DFT results

r2SCAN+rVV10 gives VRhSb (space group F-43m, cubic) (at p = 2.5 GPa) a density of states within about 0.2 eV of the Fermi level of 0.684 states/eV per atom, a mean Fermi velocity of 2.003 10⁵ m/s, a spin polarisation near the Fermi level of 99.89 % and a largest spin moment on one atom of 1.236 μB.
MEAM (force field) predicts that L12 PtNi3 (+2% biaxial strain parallel to (110), zero out-of-plane strain) has a lowest optical phonon at the zone centre (negative if imaginary) of 148.0 cm⁻¹.
GGA-PBEsol gives Cd6S4SeTe (space group P3m1, trigonal) (remark: without LO-TO splitting) a highest zone-center phonon of 288 cm⁻¹.
LAK predicts that Sn2Si5C (space group Cmm2, orthorhombic) has a volume of 21.0 Å³ per atom.
vdW-DF-cx predicts that Fe2As2O7 (space group C2/m) has a formation energy of -1.14 eV per atom.
AM05 gives Cd2SSe (space group R3m, rhombohedral) a volume of 26.7 Å³ per atom.
GGA-PBEsol gives K2YScTe4 (space group P2/m) a hole mass (harmonic mean over directions) of 0.289 m_e, a shear modulus (Hill average) of 18.92 GPa, a Young's modulus (Hill average) of 47.25 GPa, a Poisson's ratio (Hill average) of 0.249, a longitudinal speed of sound in a polycrystal of 3.523 km/s and a transverse speed of sound in a polycrystal of 2.037 km/s.
r2SCAN50 gives In3Al2As5 (space group R3m) (+1.5% uniaxial strain along [0001]) a theoretical band gap of 3.26 eV.